Cd6Mg2S3Se5 (R3m) | PET-OMAD-S (machine-learned potential) | volume: 21 Å3/atom